According to r²SCAN+rVV10, one molybdenum atom on a suspended hexagonal BN single layer with one nitrogen monovacancy (adsorption from the upper side, relaxed) (remark: this method missed its lab check) has an out-of-plane position relative to the sheet centre plane of 1.75 Å.
At the harmonic transition-state theory on r²SCAN+rVV10//rev-vdW-DF2 level, dissociation of adsorbed CH3CH2CH2CH2 into CH3CH2CH2CH* and H* on Al-terminated Al3Ti(110) (remark: the same calculation in rev-vdW-DF2 missed its lab check on barriers) shows a log10 of the forward rate constant in s⁻¹ at 200 °C of 3.6, a log10 of the forward rate constant in s⁻¹ at 300 °C of 5.2, a log10 of the forward rate constant in s⁻¹ at 400 °C of 6.4 and a log10 of the site-normalized backward rate constant in s⁻¹ at unit coverages, 300 °C of 6.5.
At the hybrid DFT (HSE06) level, interstitial H in amorphous In-Ga-Zn oxide (In:Ga:Zn = 5:1:3) (168-atom sample no. 4, Fermi level at the conduction band minimum, against ½H2) (remark: a learned potential made the glass; the activation energy is too high, to judge by measurements) shows a combined formation (lowest) and long-range migration energy, E_f + Eb, in the +1 charge state of 0.10 eV.
According to DFT-PBEsol, the band of the umbrella of SiH3 bonded to Si (2 modes per cell) at the reacting site after the step Si2H6(g) → SiH3* + SiH3* (at the two atoms of one dimer (bare Si and bare Si)) on otherwise H-covered Si0.5Ge0.5(001)-2×1 (2.5 nm² cell) (remark: the product may have lower forms) has an intensity-weighted mean harmonic frequency of 804 cm-1.
According to DFT (r2SCAN), an In atom (bonded to 5 O; 3.33 Å from the defect) at an O vacancy (charge +2; the missing O was bonded to 1 In, 1 Ga and 2 Zn; nearest metals Zn at 2.0 Å, Zn at 2.3 Å, In at 2.6 Å, Ga at 2.6 Å and In at 3.3 Å) in amorphous In-Ga-Zn oxide (In:Ga:Zn = 3:1:2) (remark: such values missed their lab check, which had only other elements; a learned potential made the glass) has a C_Q(¹¹⁵In) of 251 MHz and an electric-field-gradient (EFG) asymmetry η of 0.82.
According to DFT (r2SCAN), a hydroxyl's H at an O vacancy holding two H (charge +2) in a-In-Zn-O (cation ratio In:Zn = 1:3) (remark: such values missed their lab check, which had only other elements; a learned potential made the glass) has a mean magnitude of the ²H quadrupolar coupling constant C_Q over 4 sites of 0.233 MHz, an unsigned quadrupolar coupling C_Q of the ²H nucleus, lowest value among 4 sites of 0.171 MHz, a ²H nuclear quadrupole coupling constant C_Q (absolute value, maximum over 4 sites) of 0.276 MHz and a SD (1σ) of abs(C_Q) for ²H over 4 sites of 0.048 MHz.
At the r²SCAN+rVV10 level, GaN(0001), with OH on three in four of the top Ga atoms and H2O on the rest, after adsorbing 5.7 HCl per nm² (1.05 nm² cell) (remark: a rebuilt layer, which a real surface needn't reach; the polar slab has an unscreened field; the starting surface has a lower form) shows a highest occupied energy level in the top half of the slab with respect to vacuum of -7.31 eV and a lowest empty level of the top half of the slab, measured from vacuum of -3.69 eV.
According to LC-ωPBE, a Si dangling bond (backed by two Si and one O) near the interface of HfO2/SiO2 on Si(001) (0.6 Å into the Si from interface 1, the upper (001) face of Si against SiO2, total charge 0, reaction: Si• + H2S → Si-SH + H) (remark: one path at one site in one model; the released atom ends up bonded, not free; not checked against measurements) has a reaction energy of -1.11 eV.